Computed values

We ran DFT-PBEsol on gold on the silver site (AuAg) in rhombohedral Ca<sub>4</sub>Ag<sub>2</sub>ZnGa (space group R-3m, #166) (1 out of 8) and found that its substitution energy is -0.9 eV.

We ran DFT-r2SCAN on palladium on the molybdenum site (PdMo) in wolframite-type MgMoO<sub>4</sub> (1 out of 4) and found that its substitution energy is 9.4 eV.

When Hf substituting for Zr (site 2 of 2) in ZrMoN2 (space group R-3) (1 in 12) is calculated with DFT-HSE06, the density of states N(E) averaged over approximately E<sub>F</sub> ± 0.4 eV is 0.217 states/eV per atom.

We ran DFT-HSE06 on Na substituting for Ca in Ca2Al2O5 (space group Ima2) (1 in 8) and found that its calculated largest energy gap near the Fermi level is 4.975 eV and its calculated highest occupied to lowest unoccupied eigenvalue gap is 0.000 eV.

When orthorhombic ordered NbW<sub>0.5</sub>Mo<sub>1.5</sub>(010) surface (space group Cmmm, #65) (20.2 Å thick film) is calculated with vdW-DF3-opt2 (remark: doubtful), the density of states N(E) averaged over approximately E<sub>F</sub> ± 0.2 eV is 0.621 states/eV per atom.

We ran PBEsol+SOC on δ-Al3Ni2 (space group P-3m1) and found that its density of states N(E) averaged over approximately E<sub>F</sub> ± 0.4 eV is 0.291 states/eV per atom.

When a neutral missing palladium atom (VPd) (site 2 of 4) in tetragonal TiPd<sub>9</sub>Al<sub>2</sub> (space group P4/mmm, #123) (48-atom cell, chemical potentials of the pure elements) is calculated with DFT-HSE06 (remark: doubtful: it includes the strain energy of another functional's geometry), the formation energy is 1.3 eV.

When orthorhombic CdHg<sub>4</sub>SeTe<sub>4</sub>(010) surface (space group Imm2, #44) (9.1 Å thick film) is calculated with DFT-r2SCAN, the ionization potential is 5.2 eV.

When tin on the arsenic site (SnAs) in triclinic La<sub>6</sub>As<sub>2</sub>P<sub>3</sub>Se (space group P-1, #2) (1 out of 6) is calculated with DFT-r2SCAN, the a is 4.339 angstrom, the length of lattice vector b is 8.699 angstrom, the c-axis length is 9.711 angstrom, the mean distance between the dopant and its 6 nearest neighbours is 3.166 angstrom and the lattice volume change on a per-atom basis is 1.211 %.

We ran DFT-PBEsol on a neutral interstitial carbon atom (C<sub>i</sub>) in triclinic MgAg<sub>8</sub>Sn<sub>2</sub> (space group P-1, #2) (33 atoms/cell) and found that its density of states N(E) averaged over approximately E<sub>F</sub> ± 0.4 eV is 0.289 states/eV per atom.

When a neutral interstitial oxygen atom (O<sub>i</sub>) in trigonal VTiTaC<sub>3</sub> (space group P3m1, #156) (24 atoms/cell) is calculated with DFT-HSE06, the density of states N(E) averaged over approximately E<sub>F</sub> ± 0.4 eV is 0.223 states/eV per atom.

We ran BEEF-vdW on monoclinic HgSn<sub>3</sub>SbAs(100) surface (space group P2<sub>1</sub>/m, #11) (8.7 Å thick film) and found that its density of states N(E) averaged over approximately E<sub>F</sub> ± 0.2 eV is 0.367 states/eV per atom.